Calculated properties

Crystal  Space group  System  Functional  Remark  Isotropic component of the germanium-73 hyperfine tensor [MHz]  Uniaxial part (A∥ − A_iso)/2 of the Ge-73 hyperfine tensor [MHz]
alpha-quartz SiO2  P3221  Ge on Si's site next to interstitial O, charge -1, spin 1/2, about C1 symmetry, nucleus: Ge with 5 O at 1.76 to 1.91 Å, part of the defect, 1.91 Å from the atom with the most spin  DD-PBE0 on HSE06 geometries  the isotropic part lacks core polarization  50.7  1.61
zinc-blende SiGe  -  point defect v_Ge, an ordered alloy, charge -3, spin 1/2, about C2v symmetry, nucleus: Ge with 4 Si at 2.41 to 2.56 Å, 2.56 Å from the atom with the most spin, mean of 2 alike  DD-PBE0 on HSE06 geometries  a lower, rearranged state exists; the state is in doubt; the isotropic part lacks core polarization  -49.1  -3.14
β-Si3N4  -  Ge_Si–O_i, charge -1, spin 1/2, about C1 symmetry, nucleus: Ge with 4 N at 1.82 to 1.83 Å, part of the defect, 2.71 Å from the atom with the most spin  DD-PBE0 on HSE06 geometries  this charge is never the stable one; the isotropic part lacks core polarization  0.20  -0.16
tetragonal GeO2  -  N_O–H_i, charge +1, spin 1/2, about Cs symmetry, nucleus: Ge with 5 O at 1.87 to 1.89 Å and 1 N at 1.95 Å, 1.95 Å from the atom with the most spin  r²SCAN on HSE06 geometries  the isotropic part lacks core polarization  13.2  0.48